{"formula": "tetragonal Ti2VNi", "sg": "P4/mmm", "xc": "OFR2", "density of states within about 0.2 eV of the Fermi level [states/eV per atom]": 1.122, "mean Fermi velocity [10⁵ m/s]": 3.041}